| Formula | Symmetry | Functional | Remark | Energy relative to the Cm order with 75% unlike pairs [meV/atom] |
|---|---|---|---|---|
| Sn3Ge5Se8 | P1 | PET-MAD-S 1.6 (machine-learned potential) | doubtful: it includes the strain energy of another functional's geometry | -1.278 |